First-principles data

HSE06 hybrid DFT predicts that MoVTe4 (No. 8) has a computed band gap Eg of 0.00 eV.
r2SCAN meta-GGA predicts that NbSnSb (Fmmm) has a compression modulus of 113 GPa.